First-principles data

At the PBEsol level, cubic LiLu₄AlS₈ (space group F-43m, #216) shows a volume of 22 Å³ per atom.